CePdAs (P63/mmc), (10-10) surface, ending in PdAs over 2 Ce by r²SCAN -> work function 4.1 eV
tetragonal CaPdAgGe₂(001) slab (I4̄m2, tetragonal), Ca termination above Ge by r²SCAN -> work function 2.6 eV
orthorhombic Li₄Ce₃Ge₄(001) slab (Immm, orthorhombic), half a layer of Ce termination above CeGe₂ by r²SCAN -> work function 2.3 eV
TaRu3 (P-6m2), (0001) surface, ending in Ru over Ru and Ta by r²SCAN -> work function 4.7 eV